{"formula": "Zr3Se2Te4", "sg": "P-3m1", "xc": "MGGAC", "electronic density of states near the Fermi level (within about 0.4 eV) [states/eV per atom]": 0.211}
{"formula": "In2Al2Cu2Ag", "sg": "Amm2", "xc": "r²SCAN", "electronic density of states near the Fermi level (within about 0.4 eV) [states/eV per atom]": 0.345}
{"formula": "NiCo4Fe5", "sg": "P4/m", "xc": "TPSS", "electronic density of states near the Fermi level (within about 0.4 eV) [states/eV per atom]": 0.867, "DOS spin polarization near EF [%]": -65.64, "largest on-site spin moment [Bohr magnetons]": 2.734}
{"formula": "PtBaGe3", "sg": "Fmm2", "xc": "LDA", "electronic density of states near the Fermi level (within about 0.4 eV) [states/eV per atom]": 0.331}
{"formula": "Ta2ScBa3O9", "sg": "P-3m1", "case": "Ba(Ta)⁰, supercell size: 30 atoms", "xc": "HSE06", "electronic density of states near the Fermi level (within about 0.4 eV) [states/eV per atom]": 0.136}
{"formula": "Cu3Hg2Ag2Pt", "sg": "Pmmm", "xc": "HSE06", "electronic density of states near the Fermi level (within about 0.4 eV) [states/eV per atom]": 0.245}
{"formula": "Cr2WTiN2", "sg": "P4mm", "case": "O(N) (next to 1 Cr, 1 Ti and 4 W), on 1 of 8 sublattice sites", "xc": "r²SCAN", "electronic density of states near the Fermi level (within about 0.4 eV) [states/eV per atom]": 0.397}
{"formula": "Co3Rh3Mo2", "sg": "P-6m2", "xc": "PBEsol", "electronic density of states near the Fermi level (within about 0.4 eV) [states/eV per atom]": 0.836, "DOS spin polarization near EF [%]": -0.87, "largest on-site spin moment [Bohr magnetons]": 0.579}
{"formula": "InAlBSb3", "sg": "Imm2", "case": "neutral In vacancy, 30-atom cell", "xc": "HISS", "electronic density of states near the Fermi level (within about 0.4 eV) [states/eV per atom]": 0.172}
{"formula": "IrGe4", "sg": "C2/c", "case": "Ir(i)⁰, supercell size: 30 atoms", "xc": "mTASK", "remark": "doubtful: the cells may differ in a second way, such as a distortion that only some of them made, so their differences needn't come from the stated change", "electronic density of states near the Fermi level (within about 0.4 eV) [states/eV per atom]": 0.182}
{"formula": "Al3Au2PtZr2Hf", "sg": "Amm2", "xc": "r²SCAN", "electronic density of states near the Fermi level (within about 0.4 eV) [states/eV per atom]": 0.365}
{"formula": "PtCo5TaTi", "sg": "Pmm2", "case": "Nb(Ta), on 1 of 4 sublattice sites", "xc": "r²SCAN", "electronic density of states near the Fermi level (within about 0.4 eV) [states/eV per atom]": 0.814}
{"formula": "η-carbide-type Cu2Ti4O", "case": "Mo(Ti) (16-fold site), on 1 of 16 sublattice sites", "xc": "r²SCAN", "electronic density of states near the Fermi level (within about 0.4 eV) [states/eV per atom]": 0.633, "DOS spin polarization near EF [%]": -16.46, "net spin magnetization integrated over the cell [Bohr magnetons]": 6.09, "largest on-site spin moment [Bohr magnetons]": 0.458}
{"formula": "Ti2Si3", "sg": "P63/mmc", "xc": "PBEsol", "electronic density of states near the Fermi level (within about 0.4 eV) [states/eV per atom]": 0.537}
{"formula": "AgPt4La", "sg": "F-43m", "case": "Ni(Pt), on 1 of 16 sublattice sites", "xc": "r²SCAN", "electronic density of states near the Fermi level (within about 0.4 eV) [states/eV per atom]": 0.588}
{"formula": "Ba2In7Al", "sg": "P-4m2", "case": "neutral In vacancy (site 3 of 5), 30-atom cell", "xc": "r²SCAN", "electronic density of states near the Fermi level (within about 0.4 eV) [states/eV per atom]": 0.326}
{"formula": "AlY6Te2", "sg": "P-62m", "case": "Te(i)⁰, supercell size: 27 atoms", "xc": "r²SCAN", "electronic density of states near the Fermi level (within about 0.4 eV) [states/eV per atom]": 0.844}
{"formula": "PtMn3Nb2", "sg": "R-3m", "case": "Ag(Pt), on 1 of 4 sublattice sites", "xc": "HSEsol", "electronic density of states near the Fermi level (within about 0.4 eV) [states/eV per atom]": 0.553}
{"formula": "GaHf3N", "sg": "Cmcm", "case": "V(N)⁰, supercell size: 30 atoms", "xc": "PBEsol", "electronic density of states near the Fermi level (within about 0.4 eV) [states/eV per atom]": 0.597}
{"formula": "InZr2N", "sg": "P21/m", "xc": "HSE06", "electronic density of states near the Fermi level (within about 0.4 eV) [states/eV per atom]": 0.424}
{"formula": "PtFeTa4", "sg": "P4/mcc", "case": "V(Pt)⁰, supercell size: 24 atoms", "xc": "r²SCAN", "electronic density of states near the Fermi level (within about 0.4 eV) [states/eV per atom]": 0.948}
{"formula": "AgRhMg3", "sg": "C2/c", "xc": "r²SCAN", "electronic density of states near the Fermi level (within about 0.4 eV) [states/eV per atom]": 0.368}
{"formula": "Al3ZnSr2", "sg": "Cm", "xc": "WC", "electronic density of states near the Fermi level (within about 0.4 eV) [states/eV per atom]": 0.454}
{"formula": "Ni5Si", "sg": "Cmmm", "xc": "r²SCAN", "electronic density of states near the Fermi level (within about 0.4 eV) [states/eV per atom]": 0.801, "DOS spin polarization near EF [%]": -45.36, "largest on-site spin moment [Bohr magnetons]": 0.445}